Simulation summary

* ring adsorbate cyclo[CH₂CH₂CH₂CH₂CH₂] on η2-CuAl(001) (Al/Cu-terminated, b < c < a): rev-vdW-DF2 vibrational zero-point energy change accompanying adsorption -0.01 eV, Bader net charge Q_ads -0.10 e, ΔΦ upon adsorption (1 adsorbate per 1.23 nm²) -0.20 eV, maximum harmonic vibrational wavenumber of the adsorbate 2993 1/cm
* Al(CH₃)₂I adsorbed on the ZrAl₃(110) surface, D0₂₃ structure, Al-terminated: rev-vdW-DF2 (remark: some starts fell apart, so it may be short-lived) vibrational zero-point energy change accompanying adsorption 0.01 eV, Bader net charge Q_ads -0.99 e, ΔΦ upon adsorption (1 adsorbate per 1.47 nm²) 0.12 eV, maximum harmonic vibrational wavenumber of the adsorbate 3001 1/cm
* H₂O surface species on a NiAl(100) slab with aluminum termination: rev-vdW-DF2 vibrational zero-point energy change accompanying adsorption 0.07 eV, Bader net charge Q_ads -0.16 e, ΔΦ upon adsorption (1 adsorbate per 1.0 nm²) -0.39 eV, maximum harmonic vibrational wavenumber of the adsorbate 3436 1/cm